An H atom (of a hydroxyl; nearest O at 0.986 and 1.80 Å; its O has Zn at 1.93 Å (which has 4 O), In at 2.08 Å (6 O)) at interstitial H (charge +1; as a hydroxyl; nearest metals Zn at 2.5 Å, In at 2.6 Å, Ga at 3.0 Å, In at 3.0 Å and In at 3.2 Å) in glassy InGaZnO4 was studied in LAK on r²SCAN geometries (remark: such values missed their lab check, which had only other elements; a learned potential made the glass; includes a lasting rearrangement of the glass), where its NQCC C_Q for ²H equals 0.229 MHz and its ηQ equals 0.09.